Calculated properties

crystal & space group & system & functional & remark & result \\
\hline
Sn4Cu6Ag5Ni & Pm & neutral V_Sn (next to 8 Ag and 4 Cu), calculated in a cell of 32 atoms & HSE & - & DOS within ~0.4 eV of E_F 0.267 states/eV per atom \\
Al4InPt3Ca2 & P-4m2 & Y_Ca, dopant: Y, 25% & rev-vdW-DF2 & - & DOS within ~0.4 eV of E_F 0.497 states/eV per atom \\
In5AlAs6 & P-1 & neutral As-on-Al antisite, 48-atom cell & GGA-PBEsol & - & DOS within ~0.4 eV of E_F 0.480 states/eV per atom \\
In6Ag4Au5 & Cm & Zn_Ag (site 3 of 4), substitution level 1/12 & vdW-DF-C09 & - & DOS within ~0.4 eV of E_F 0.347 states/eV per atom \\
SnTaTiTe6 & P1 & - & HISS & - & DOS within ~0.4 eV of E_F 0.302 states/eV per atom \\
GaZn3Pt4Ca2 & P-4m2 & neutral V_Pt (site 1 of 3), calculated in a cell of 30 atoms & N12 & - & DOS within ~0.4 eV of E_F 0.353 states/eV per atom \\
Ga3NiSr & I4mm & neutral B_i, calculated in a cell of 25 atoms & BEEF-vdW & - & DOS within ~0.4 eV of E_F 0.434 states/eV per atom \\
AlInCr4C2 & P-6m2 & neutral V_Cr (site 2 of 2), calculated in a cell of 32 atoms & r²SCAN & doubtful & DOS within ~0.4 eV of E_F 0.489 states/eV per atom; spin polarization ratio near the Fermi energy 27.04 %; cell spin magnetic moment 13.27 Bohr magnetons; largest atomic spin magnetic moment 2.063 Bohr magnetons \\
Cr3Si-type RhNb3 & - & Co_Rh, substitution level 1/8 & GGA-PBEsol & - & DOS within ~0.4 eV of E_F 0.930 states/eV per atom \\
TiZr3As4 & P3m1 & - & mBEEF & - & DOS within ~0.4 eV of E_F 0.401 states/eV per atom \\
FeVMg6O8 & P4/mmm & neutral v_Mg (site 3 of 3), calculated in a cell of 32 atoms & BLYP & - & DOS within ~0.4 eV of E_F 0.367 states/eV per atom; spin polarization ratio near the Fermi energy 5.14 %; cell spin magnetic moment 12.1 Bohr magnetons; largest atomic spin magnetic moment 3.487 Bohr magnetons \\
NiTiGe & P31m & neutral V_Ge (next to 3 Ni and 6 Ti), calculated in a cell of 27 atoms & GGA-PBEsol & - & DOS within ~0.4 eV of E_F 0.829 states/eV per atom \\
Ag5Pt5Sr2 & Pmmm & Ni_Pt (next to 5 Ag and 3 Pt), substitution level 1/10 & GGA-PBEsol & - & DOS within ~0.4 eV of E_F 0.453 states/eV per atom \\
Ti2CSb & R-3m & neutral O interstitial, 28-atom cell & PBEsol+U & - & DOS within ~0.4 eV of E_F 0.673 states/eV per atom \\
Ga3Y4Mg & P4/mmm & - & r2SCAN-L & - & DOS within ~0.4 eV of E_F 0.553 states/eV per atom \\
Sn6Ge14As & Cm & pair in the close arrangement & vdW-DF-cx & - & DOS within ~0.4 eV of E_F 0.130 states/eV per atom \\